Computed values

ωB97M-V/SMD//B3LYP-D4 with 12 explicit outer waters run on [Pt(C2H7NO)2]²⁺ in aqueous solution, square planar, singlet, ligand bound by 2 alcohol OH and 2 amine N, protonated at coordinated alcohol O ×2; ligand, in any protonation state: ethanolamine finished: total intrinsic atomic orbital charge on the outer waters = 0.42 e
ωB97M-V/SMD//B3LYP-D4 with 12 explicit outer waters run on aqueous [Cr(C2H8N2)2(H2O)2]³⁺ ion, octahedral, quartet, ligand bound by 4 amine N; ligand, in any protonation state: ethylenediamine finished: total intrinsic atomic orbital charge on the outer waters = 0.51 e
ωB97M-V/SMD//B3LYP-D4 with 12 explicit outer waters run on [Ru(NH3)4(H2O)2]⁴⁺(aq), triplet state, octahedral geometry (remark: a species often fell apart among outer waters) finished: total intrinsic atomic orbital charge on the outer waters = 0.97 e
ωB97M-V/SMD//B3LYP-D4 with 12 explicit outer waters run on [Co(C10H8N2)(H2O)4]²⁺ in aqueous solution, octahedral, quartet, ligand bound by 2 ring N; ligand, in any protonation state: 2,2′-bipyridine finished: total intrinsic atomic orbital charge on the outer waters = 0.40 e
ωB97M-V/SMD//B3LYP-D4 with 12 explicit outer waters run on [WO3(C2H4NO2)(C2H5NO2)]⁻ in aqueous solution, octahedral, singlet, ligand bound by 1 amine N and 2 carboxyl O, protonated at amine N; ligand, in any protonation state: glycinate finished: total intrinsic atomic orbital charge on the outer waters = -0.36 e
ωB97M-V/SMD//B3LYP-D4 with 12 explicit outer waters run on aqueous [Ta(C6H12NO3)(OH)2], octahedral, singlet, ligand bound by 3 alcohol O and 1 amine N; ligand, in any protonation state: triethanolamine finished: total intrinsic atomic orbital charge on the outer waters = -0.19 e
ωB97M-V/SMD//B3LYP-D4 with 12 explicit outer waters run on [Cd(C6H4O2)(OH)(H2O)2]⁻ in aqueous solution, square pyramidal, singlet, ligand bound by 2 phenolic O; ligand, in any protonation state: catecholate finished: total intrinsic atomic orbital charge on the outer waters = -0.45 e
ωB97M-V/SMD//B3LYP-D4 with 12 explicit outer waters run on aqueous [GeCl2(H2O)], trigonal pyramidal, singlet finished: total intrinsic atomic orbital charge on the outer waters = 0.15 e
ωB97M-V/SMD//B3LYP-D4 with 12 explicit outer waters run on aqueous [Fe(C7H6N2)(H2O)5]³⁺, octahedral, sextet, ligand bound by 1 ring N, protonated at ring N; ligand, in any protonation state: benzimidazole finished: total intrinsic atomic orbital charge on the outer waters = 0.93 e